r2SCAN+D3(BJ) predicts that InSbSe3 (P3m1) has a formation enthalpy of -0.48 eV/atom.
PBEsol predicts that Ta3Mo4 (I4/mmm) has a formation enthalpy of -0.19 eV/atom.
PBEsol predicts that the Rh-Co-Pt compound RhCo6Pt (P4/mmm) has a formation enthalpy of 0.02 eV/atom.
PET-OMAD-S (machine-learned potential) gives the Ta-V-Mo-Ga compound TaVMoGa4 (I-4m2) a formation enthalpy of -0.17 eV/atom.
AM05 gives GaGeBi2 (Fm-3m) a formation enthalpy of 0.16 eV/atom.
PBEsol gives the Gd-Co-In compound GdCoIn5 (P4/mmm) a formation enthalpy of -0.32 eV/atom.
SevenNet-0 (machine-learned potential) predicts that Sr2In2S5 (Ima2) has a formation enthalpy of -1.24 eV/atom.
r2SCAN predicts that the Co-Cu-Ni compound Co3CuNi2 (P3m1) (remark: doubtful: it includes the strain energy of another functional's geometry) has a formation enthalpy of 0.04 eV/atom.
r2SCAN gives VSi (vanadium silicide) (P213) a formation enthalpy of -0.45 eV/atom.
OFR2 gives MoRuGe (molybdenum ruthenium germanide) (P-6m2) a formation enthalpy of -0.13 eV/atom.
LDA predicts that the V-Fe-Co-Rh compound VFeCoRh (Pmmm) (remark: doubtful: it includes the strain energy of another functional's geometry) has a formation enthalpy of -0.26 eV/atom.
mBEEF predicts that the Y-Co-Ni-Sn compound Y2CoNi4Sn3 (P-4m2) (remark: doubtful: it includes the strain energy of another functional's geometry) has a formation enthalpy of -0.51 eV/atom.
r2SCAN gives Nb2TiTaC4 (niobium titanium tantalum carbide) (P3m1) a formation enthalpy of -0.31 eV/atom.
optB86b-vdW gives NbWMoSe6 (niobium tungsten molybdenum selenide) (Cm) (remark: doubtful: it includes the strain energy of another functional's geometry) a formation enthalpy of -0.69 eV/atom.
LAK gives GeCPb6 (Cmm2) (remark: doubtful: it includes the strain energy of another functional's geometry) a formation enthalpy of 0.40 eV/atom.
HSE06 gives Nb3TiSi2Sn2 (P-3m1) (P-3m1 order with 5% unlike pairs) (remark: doubtful: it includes the strain energy of another functional's geometry) a formation enthalpy of -0.32 eV/atom.
r2SCAN gives ordered AlAs0.75Sb0.25 (R3m) a formation enthalpy of -0.50 eV/atom.
AM05 predicts that the Ir-Cu-Al compound IrCu2Al4 (Cmmm) (remark: doubtful: it includes the strain energy of another functional's geometry) has a formation enthalpy of -0.46 eV/atom.
PBEsol gives the Ti-Nb-Ni-Cu compound TiNbNi2Cu (Ama2) a formation enthalpy of -0.19 eV/atom.
PET-OMAD-S (machine-learned potential) predicts that Ga2Al5N4Bi3 (R3m) has a formation enthalpy of -0.50 eV/atom.
SCAN gives Pb2Nb2O7 (lead niobium oxide) (C2/m) (remark: doubtful: it includes the strain energy of another functional's geometry) a formation enthalpy of -2.32 eV/atom.
MS-PBEl predicts that In4N2PAs (P3m1) has a formation enthalpy of 0.19 eV/atom.
r2SCAN+D3(BJ) gives WSSe (P3m1) (P3m1 order with 33% unlike pairs) a formation enthalpy of -0.78 eV/atom.
MACE-MPA-0 (machine-learned potential) predicts that Li2Ba7Sn2P12O40 (P-1) has a formation enthalpy of -2.69 eV/atom.